Calculated properties

1. tetragonal Ca3Pd4Al4 in I-42m, neutral Ca monovacancy, supercell size: 33 atoms, reference: pure elements: HSE (remark: doubtful: it includes the strain energy of another functional's geometry) energy of formation 2.69 eV
2. AgAlO2 in P63/mmc, (10-10) surface, 12.5 Å film: HISS calculated VBM–CBM gap 3.22 eV; vs measured: bulk AgAlO2 (β, cristobalite type): band gap 2.95 eV
3. TaNb2O6 in P42/mnm, (001) surface, 8.7 Å film: GGA-PBEsol DOS within ~0.2 eV of EF 0.441 states/eV per atom
4. hexagonal VTe2 in P-6m2, neutral Te monovacancy (site 1 of 4), cell size N_atoms = 36: PBEsol+DMFT largest persistent d-electron local moment in the paramagnet 1.541 μ_B, largest instantaneous d-shell moment m_inst 2.345 μ_B
5. monoclinic Mg3Pb4S3Se4 in Cm, Sb at the Se position (site 4 of 4), substituted fraction x = 1/12: N12 (remark: doubtful: the moment doesn't fit the electron count, so bands are partly filled on this k-mesh) net μ_spin per cell 0.555 μ_B, maximum local spin moment 0.073 μ_B
6. hexagonal Ir (0001) surface in P63/mmc, film thickness 11.1 Å: HSE DOS within ~0.2 eV of EF 0.858 states/eV per atom
7. Zr2Ni2In in Cmmm: BEEF-vdW calculated VBM–CBM gap 0.00 eV
8. WMoS4, neutral Mo monovacancy in a sheet, cell size N_atoms = 24: LDA electron affinity (EA) 5.83 eV
9. monoclinic Ge5Se5S in Cm: GGA-PBEsol cell volume per atom 21.5 Å³ per atom
10. hexagonal K2HfH6 (10-10) surface in P-62m, film thickness 21.7 Å: revTPSS (remark: doubtful: it includes the strain energy of another functional's geometry) surface energy per unit area 0.40 J/m²
11. cubic CaCuBi in F-43m: GGA-PBEsol DOS within ~0.2 eV of EF 0.075 states/eV per atom, isotropic shear modulus μ (Hill approximation) 34.16 GPa, Hill Young's modulus EH 84.85 GPa, elastic stiffness coefficient c11 107.3 GPa, elastic stiffness coefficient c12 28.50 GPa, elastic stiffness coefficient c44 31.05 GPa
12. monoclinic GaAlSTe2 in Cc: GGA-PBEsol S-wave velocity of the polycrystalline material 1.938 km/s, Debye temperature from elastic wave velocities 210.1 K
13. C14 Laves phase TiCr2 (10-10) surface, film thickness 12.5 Å: r²SCAN WF 3.97 eV
14. triclinic ZnGa2S2Te2 in P1: GGA-PBEsol formation enthalpy -0.52 eV atom⁻¹
15. Ti6AuAs2 in P31m, neutral C interstitial, 27-atom cell: HSE12s DOS within ~0.4 eV of EF 0.451 states/eV per atom
16. rhombohedral Cd7Se2Te5 in R3m, Au at the Cd position (site 4 of 7), substituted fraction x = 1/21: r²SCAN substitution energy E_sub 2.25 eV
17. In2HgTe2 in P-1, neutral Te-on-In antisite (next to 6 Te), 30-atom cell: r²SCAN DOS within ~0.4 eV of EF 0.343 states/eV per atom
18. orthorhombic UCdO4 (010) surface in Cmmm, film thickness 10.6 Å: HSE VBM depth below vacuum 7.72 eV
19. tetragonal YTaGe in I4/mmm, Hf at the Ta position, substituted fraction x = 1/10: r²SCAN-L (remark: doubtful: it includes the strain energy of another functional's geometry) substitution energy E_sub -0.21 eV
20. rhombohedral Co3Zn (10-10) surface in R-3m, film thickness 5.1 Å: PET-OMat-S (machine-learned potential) surface energy per unit area 1.92 J/m²
21. Ag2SbF8 in C2/m, (010) surface, 7.7 Å film: HSE calculated VBM–CBM gap 0.00 eV
22. HfTiAuCu in P4mm, (110) surface, 9.3 Å film: r²SCAN+SOC (remark: doubtful: it includes the strain energy of another functional's geometry) surface energy per unit area 1.79 J/m²
23. tetragonal CaAgF4 in I4/mcm, Br at the F position, substituted fraction x = 1/16: GGA-PBEsol (remark: doubtful: it relaxed to a cell whose proportions differ from the given one's by over 8%) substitution energy E_sub 2.56 eV
24. trigonal Sc3Si5 in P31m, neutral antisite Si on the Sc sublattice, cell size N_atoms = 24: TM (remark: doubtful: the average over energy may be far from the value at the Fermi level itself, and can even change the other way) DOS within ~0.4 eV of EF 0.355 states/eV per atom